First-principles data

Calculations on a (11-20)-oriented surface of HfSiC2 (space group R3m) (thickness t = 6.6 Å) with PBE yield an ionization energy of 3.8 eV.
Calculations on NaLi5ZnGa2 (space group Cm) with PET-OMat-S (machine-learned potential) (remark: doubtful) yield a transverse elastic wave velocity in the polycrystal of 1.830 km s⁻¹ and a θ_D from elastic constants of 228.2 K.
Calculations on a sheet of In2GaS3 with PBE (remark: doubtful: the cell and its end members may not have kept one structure) yield a mixing enthalpy ΔH_mix with respect to InS and GaS in the same 2D structure of 6.714 meV per atom.
Calculations on Ag replacing Hg (Ag_{Hg}) (next to 3 Se and 1 Te) in Hg2SeTe (space group R3m) (on 1 of 14 sublattice sites) with MACE-MPA-0+D3(BJ) (machine-learned potential) yield a substitutional energy of 0.1 eV.
Calculations on a (001)-oriented surface of B1 LaSb (thickness t = 13.1 Å) with PET-OMat-S (machine-learned potential) yield a surface energy per unit area of 0.5 J m-2.
With PBEsol, we obtain for the (010) surface of WMo (space group Cmmm) (8.9 Å film) a workfunction of 4.8 eV.
Calculations on TiSi (space group Cmmm) with r2SCAN yield a near-Fermi-level density of states (DOS, window half-width ≈ 0.4 eV) of 0.549 states/eV per atom.
With PET-OMat-S (machine-learned potential), we obtain for a (110)-oriented surface of ScYN2 (space group P4/mmm) (thickness t = 7.0 Å) a surface energy per unit area of 1.0 J m-2.
Calculations on a (11-20)-oriented surface of NiPd (space group R-3m) (thickness t = 4.0 Å) with PET-OMat-S (machine-learned potential) yield a surface energy per unit area of 1.7 J m-2.
Calculations on the (0001) surface of Nb2Mn (space group P-3m1) (14.2 Å film) with PBEsol (remark: doubtful: it includes the strain energy of another functional's geometry) yield a surface energy per unit area of 2.7 J m-2.
With rev-vdW-DF2, we obtain for a sheet of GeBiSbTe4 (space group R3m) (1 layer) (remark: doubtful) a CBM depth below vacuum of 4.4 eV.
With PBEsol, we obtain for Al3BAs4 (space group P3m1) an atomic volume of 21 Å3/atom.
Calculations on AlGa2PAs2 (space group Imm2) with revPBE (remark: doubtful: it includes the strain energy of another functional's geometry) yield a heat of formation of -0.4 eV per atom.
Calculations on a (11-20)-oriented surface of Fe2Ni2AsP (space group R-3m) (thickness t = 7.4 Å) with PET-OMat-S (machine-learned potential) yield a surface energy per unit area of 1.3 J m-2.
With PBEsol, we obtain for a neutral Ge vacancy defect (Vac_{Ge}) (site 1 of 2) in SnGe3O8 (space group Cmmm) (periodic cell with 24 atoms) a net magnetic moment of the simulation cell (spin only) of 3.969 Bohr magnetons.
With MACE-MPA-0 (machine-learned potential), we obtain for Pd6SiGe2 (space group P-6) a heat of formation of -0.6 eV per atom.
Calculations on a (0001)-oriented surface of corundum-type In2O3 (thickness t = 4.9 Å) with PBE yield a CBM depth below vacuum of 4.4 eV. In the lab, In2O3 (Ia-3) shows an electron affinity of 4.5 eV.
Calculations on BiSbSn2O7 (space group Imma) with PBE yield a ρ_calc of 7.377 g/cm³, an average nearest-neighbor distance of 2.148 Å, a lattice parameter a of 7.560 Å, a b of 7.571 Å, a c lattice constant of 10.70 Å and an average distance from Bi to its 8 nearest neighbors of 2.541 Å.
Calculations on a neutral N vacancy defect (Vac_{N}) (site 1 of 3) in In2ScN3 (space group Cmc2_1) (24-atom cell, chemical potentials of the pure elements) with r2SCAN (remark: doubtful: it includes the strain energy of another functional's geometry) yield an E_f of 2.7 eV.
With SevenNet-l3i5+D3(BJ) (machine-learned potential), we obtain for a neutral S vacancy defect (Vac_{S}) in In2Ga2SSe3 (space group P3m1) (32-atom cell, chemical potentials of the pure elements) an E_f of 2.4 eV.
With PBEsol, we obtain for As replacing Se (As_{Se}) (site 2 of 2) in Cd2SeS (space group P-4m2) (on 1 of 6 sublattice sites) a lattice parameter a of 4.173 Å, a c lattice constant of 18.23 Å, a mean dopant-site bond length (CN = 4) of 2.590 Å and a change in cell volume per atom of -0.266 %.
With r2SCAN, we obtain for the (100) surface of RuCo2 (space group C2/m) (9.0 Å film) a near-Fermi-level density of states (DOS, window half-width ≈ 0.2 eV) of 1.166 states/eV per atom, a spin polarisation in the vicinity of the Fermi level of -14.78 % and a largest local magnetic moment (spin contribution) of 2.022 Bohr magnetons.
Calculations on neutral interstitial O (O_{i}) in Cd2SeTe (space group P1) (periodic cell with 24 atoms) with HSE06@PBE yield a computed largest eigenvalue gap in the neighborhood of the Fermi level of 1.233 eV and a computed energy separation between the highest filled and lowest empty states of 1.233 eV.
With PBEsol, we obtain for YLuSi2O7 (space group C2) a B_0 of 148 GPa.
With rSCAN, we obtain for the (100) surface of HfTiO4 (space group I-4m2) (3.9 Å film) (remark: doubtful: it includes the strain energy of another functional's geometry) a surface energy per unit area of 0.8 J m-2.
Calculations on the (110) surface of RuFeCoSi (space group F-43m) (8.0 Å film) with LDA yield a near-Fermi-level density of states (DOS, window half-width ≈ 0.2 eV) of 0.892 states/eV per atom, a spin polarisation in the vicinity of the Fermi level of -9.43 % and a largest local magnetic moment (spin contribution) of 2.736 Bohr magnetons.
Calculations on a neutral C-on-Si antisite in 3C-SiC (space group F-43m) (54-atom cell, C-rich) with LDA (remark: doubtful: it includes the strain energy of another functional's geometry) yield an E_f of 3.3 eV.
With HSE06, we obtain for a (10-10)-oriented surface of wurtzite AlP (thickness t = 6.7 Å) an ionization energy of 6.3 eV.
With r2SCAN, we obtain for a (100)-oriented surface of SrSnP (space group P4/nmm) (thickness t = 6.5 Å) a near-Fermi-level density of states (DOS, window half-width ≈ 0.2 eV) of 0.245 states/eV per atom.
With PBEsol, we obtain for a (110)-oriented surface of L21 NbFe2Al (thickness t = 8.4 Å) (remark: doubtful) a workfunction of 4.6 eV.
Calculations on a sheet of BP (space group P63/mmc) (1 layer) with LDA yield a CBM depth below vacuum of 4.5 eV.
With PBE, we obtain for neutral interstitial H (H_{i}) in Sb4Te5Se (space group P1) (30-atom cell, chemical potentials of the pure elements) (remark: doubtful: it includes the strain energy of another functional's geometry) an E_f of 1.1 eV.